Simulation summary

At the learned potential, on a structure that it relaxed and DFT didn't level, the (0001) surface of Rh15Pt8Sn5 [R-3m] shows a CO adsorption energy from a machine learning potential (structure relaxed with that potential, not DFT) of -1.17 eV.
According to learned potential, on a structure that it relaxed and DFT didn't, an Au3IrZr2(100) slab [Amm2, no. 38] has a CO adsorption energy from a machine learning potential (structure relaxed with that potential, not DFT) of -1.78 eV.
According to learned potential, on a structure that it relaxed and DFT didn't, an AgReTaTi(001) slab [P4/nmm, no. 129] has a CO adsorption energy from a machine learning potential (structure relaxed with that potential, not DFT) of -0.44 eV.
At the learned potential, on a structure that it relaxed and DFT didn't level, an AuIn3Rh(11-20) slab [P3m1, no. 156] shows a CO adsorption energy from a machine learning potential (structure relaxed with that potential, not DFT) of -1.33 eV.
According to learned potential, on a structure that it relaxed and DFT didn't, the (0001) surface of Mo3Ge2N2 [P-6m2] has a CO adsorption energy from a machine learning potential (structure relaxed with that potential, not DFT) of -0.10 eV.
According to learned potential, on a structure that it relaxed and DFT didn't, a N3Nb4O5(110) slab [Cm, no. 8] (slab: large) has a CO adsorption energy from a machine learning potential (structure relaxed with that potential, not DFT) of -0.59 eV.
According to learned potential, on a structure that it relaxed and DFT didn't, an IrZnZr(001) slab [Cmcm, no. 63] has a CO adsorption energy from a machine learning potential (structure relaxed with that potential, not DFT) of -1.64 eV.